Computed values

[r2SCAN+rVV10] SiTaTe (P4/nmm), 2D slab, 1 layer: workfunction = 4.3 eV
[WC] AsS3Sc4 (I4/mmm), (100) surface, 7.8 Å film: workfunction = 3.0 eV
[GGA-PBEsol] CuNiSb2 (P-3m1), (10-10) surface, 7.0 Å film: workfunction = 4.7 eV
[optB88-vdW] AlW, slab model of the (001) surface, about 12 Å thick ({100} on the underlying cubic axes), with Cu for the outermost Al: workfunction = 4.9 eV
[r2SCAN+D3(BJ)-ATM] TaTi8 (I4/mmm), (110) surface, 12.2 Å film: workfunction = 4.2 eV
[r2SCAN+SOC] AsCuFr (C2/m), (010) surface, 8.3 Å film: workfunction = 3.8 eV
[HISS+SOC] Nb3Rh (Fm-3m), (110) surface, 4.5 Å film: workfunction = 4.3 eV
[optB88-vdW] C4Ta2WZr (R3m), (11-20) surface, 4.7 Å film: workfunction = 4.4 eV
[HSE06 hybrid DFT] Ni7Cu2 (P-31m), (11-20) surface, 4.3 Å film (remark: doubtful: the cells may be in different spin or electronic states, so their differences needn't come from the stated change): workfunction = 4.4 eV
[MS-B86bl] NbWMo2 (Immm), (100) surface, 11.1 Å film: workfunction = 3.9 eV
[PBEsol+D3(BJ)] GaMg2 (P-62m), (10-10) surface, 18.7 Å film: workfunction = 3.5 eV
[SOGGA] ordered GaTe0.5S0.5, Ge dopant on a Ga site (next to 1 Ga, 1 S and 2 Te) in a sheet, 1 in 16 (remark: doubtful): workfunction = 3.9 eV
[HISS] N6TaTi2Zr3 (C2/m), (010) surface, 4.7 Å film: workfunction = 2.7 eV
[r2SCAN meta-GGA] CNb2Ti (P63/mmc), (10-10) surface, 8.0 Å film: workfunction = 3.4 eV
[GGA-PBEsol] C3O2Ti6 (C2/m), (110) surface, 8.7 Å film: workfunction = 3.2 eV
[GGA-PBEsol] Zr6S3Se8Cl, sheet, far pair (remark: doubtful): workfunction = 5.0 eV
[DFT-LDA] In2SSeTe (Cm), sheet, 1 layer (remark: doubtful): workfunction = 5.2 eV
[GGA-PBEsol] AgHfZn (I4mm), (110) surface, 10.8 Å film: workfunction = 4.2 eV
[r2SCAN meta-GGA] Au5Cu (P-62m), (10-10) surface, 12.7 Å film (remark: doubtful): workfunction = 4.9 eV
[optB88-vdW] Ba9Ga4 (I4/m), (110) surface, 9.4 Å film: workfunction = 2.4 eV
[DFT-LDA] BiGa3 (P63/mmc), (0001) surface, 4.6 Å film (remark: doubtful): workfunction = 4.6 eV
[HSE06 hybrid DFT] Rh8Ti, slab model of the (110) surface, about 11 Å thick ({100} on the underlying cubic axes), with Pd for the outermost Rh: workfunction = 4.6 eV
[GGA-PBEsol] MgLaCu2, (10-10) film, about 8 Å thick, with Co for the outermost Cu: workfunction = 3.1 eV
[GGA-PBEsol] Ti2Al, (010) film, about 9 Å thick, with Cd for the outermost Al: workfunction = 4.6 eV
[GGA-PBEsol] orthorhombic GdO3Ti, (100) surface, 11.2 Å film (remark: doubtful): workfunction = 3.0 eV
[r2SCAN meta-GGA] Ti4GaGeN2 (P-6m2), (11-20) surface, 7.5 Å film: workfunction = 3.4 eV
[r2SCAN meta-GGA] half-Heusler RuSbV, (110) surface, 6.3 Å film: workfunction = 4.4 eV
[rVV10] Nb2PdS4Se2 (C2/m), 2D slab, 2 layers: workfunction = 5.5 eV
[r2SCAN+SOC] BaMg5Pt2 (Immm), (010) surface, 4.1 Å film: workfunction = 3.1 eV
[r2SCAN meta-GGA] CuIn3Sr (I4mm), (100) surface, 4.5 Å film: workfunction = 3.6 eV
[mTASK] Ge5Te6 (C2/m), (110) surface, 5.8 Å film (remark: doubtful: the cells may differ in a second way, such as a distortion that only some of them made, so their differences needn't come from the stated change): workfunction = 4.6 eV
[HSE06 hybrid DFT] GeIr2LaSi (I4mm), (100) surface, 16.5 Å film: workfunction = 4.2 eV